one Ta adatom on freestanding perfect 1H-WSe$_{2}$ monolayer with the in-plane lattice expanded by 6% biaxially, adsorption geometry, 81-atom sheet under periodic boundary conditions by r2SCAN+rVV10 (remark: the spin state depends on the k-mesh) → E$_{HOMO}$ vs. vacuum level on the side with the atom -4.58 eV, E$_{LUMO}$ vs. vacuum level on the side with the atom -4.42 eV
one Mg atom on suspended single-layer 1H-MoTe$_{2}$ with one O substituting for Te on the upper side, relaxed adsorption geometry, approach from above, periodic sheet of 63 atoms by HSE06+rVV10 on r2SCAN+rVV10 geometries → E$_{HOMO}$ vs. vacuum level on the side with the atom -4.53 eV, E$_{LUMO}$ vs. vacuum level on the side with the atom -3.85 eV
lone Cd adatom on a suspended h-BN sheet, one layer thick, with one SW defect, relaxed adsorption geometry, approach from above, periodic sheet of 72 atoms by HSE06+rVV10 on r2SCAN+rVV10 geometries (remark: the atom heals the defect) → E$_{HOMO}$ vs. vacuum level on the side with the atom -5.83 eV, E$_{LUMO}$ vs. vacuum level on the side with the atom -1.13 eV
one Cs atom on free-standing monolayer 1H-MoS2 with Re in place of one Mo, where it lands, in a periodic sheet of 81 atoms by r2SCAN+rVV10 (remark: the spin state depends on the k-mesh) → E$_{HOMO}$ vs. vacuum level on the side with the atom -3.22 eV, E$_{LUMO}$ vs. vacuum level on the side with the atom -3.05 eV
one Re atom on free-standing monolayer 1H-MoSe2 with two neighbouring empty Se columns, where it lands, in a periodic sheet of 77 atoms by r2SCAN+rVV10 → E$_{HOMO}$ vs. vacuum level on the side with the atom -5.30 eV, E$_{LUMO}$ vs. vacuum level on the side with the atom -4.71 eV
one Au atom on free-standing single-layer 1H-MoS$_{2}$ with 2 S vacancies at nearest separation across the two faces, at +6% (tensile) biaxial strain, adsorption geometry, 79-atom sheet under periodic boundary conditions by r2SCAN+rVV10 → E$_{HOMO}$ vs. vacuum level on the side with the atom -5.70 eV, E$_{LUMO}$ vs. vacuum level on the side with the atom -5.29 eV
Cs/1H-MoSe$_{2}$ free-standing monolayer with a four-Se vacancy cluster made of two adjacent empty columns (one Cs atom), adsorption geometry, 77-atom sheet under periodic boundary conditions by r2SCAN+rVV10 → E$_{HOMO}$ vs. vacuum level on the side with the atom -4.30 eV, E$_{LUMO}$ vs. vacuum level on the side with the atom -3.83 eV